Simulation summary

formula & symmetry & case & functional & result \\
\hline
ordered Hf$_{0.5}$Zr$_{0.5}$O$_2$ & Pc & Sc$_\text{Hf}$–Sc$_\text{Hf}$ pair, polar orthorhombic phase, Hf and Zr in alternate (001) planes, charge 0, atom: Sc with 7 O at 2.10 to 2.37 Å, part of the defect & r2SCAN & net Bader charge on Sc in the ground state 2.11 e \\
RuSi & Pm$\bar{3}$m & vacancy-mediated Sc diffusion, on the Si sublattice, in a pair with one Si vacancy & r2SCAN & Bader atomic charge of scandium in the transition-state configuration 1.45 e; local magnetic moment on Sc in the transition state 0 Bohr magnetons; relaxation volume at the saddle point 5.1 Å³; closest Sc-Ru contact in the saddle-point configuration 2.39 angstrom \\